First-principles data

ordered K₀.₇₅Na₀.₂₅CN (#6) | r2SCAN | average bond length from K to its 4 closest atoms: 2.819 Å | average bond length from Na to its 4 closest atoms: 2.502 Å
K₂TiF₄Cl₂ (#12) | HSE06 | average bond length from K to its 4 closest atoms: 2.809 Å